Crystal & System & Theory & Remark & Ga 2p3/2 core-level binding energy (CLBE, from the surface's pre-adsorption vacuum level, aligned to one measured peak) [eV] \\
\hline
beta-Ga₂O₃ (010) (clean surface) & surface Ga atom (bonded to 3 O, and to F of the adsorbate; 0.1 Å below the adsorbate-free surface's top heavy atom; one of 3 alike) beside reacted NF3 (split into NO (with O from the slab, with no bond to the surface) and 3 × F (on Ga)), θ = 0.73 nm⁻² & r²SCAN ΔSCF on r²SCAN+rVV10 geometries & its lab check passed, but had no case like this; the surface is metastable, as it has a lower form; its calibration, in a metal, may not carry over; other products may be lower & 1123.50 \\